Computed values

At the GGA-PBEsol level, the V_N× defect in orthorhombic LaNi₂Th₂N₅ (lanthanum nickel thorium nitride) in #71 (N-rich) shows a defect formation energy of 0.6 eV.
At the r2SCAN meta-GGA level, the V_O× defect in pyrochlore Cd₂Sb₂O₇ (O-rich) shows a defect formation energy of 3.3 eV.